- monoclinic CsAgPuCl₅ (C2/c, No. 15): r²SCAN+rVV10 electron effective mass in a direction tilted 6 degrees from the c axis 14 m0, me* along b 25 m0
- Mg6AuGa2 (Immm): r²SCAN occupation n_5d per Au atom 9.8, mean energy of the filled gold 5d states measured from the Fermi level -5.15 eV, occupation n_4s per Ga atom 1.7, mean energy of the filled gallium 4s states measured from the Fermi level -6.31 eV, occupation n_4p per Ga atom 3.8, mean energy of the filled gallium 4p states measured from the Fermi level -1.87 eV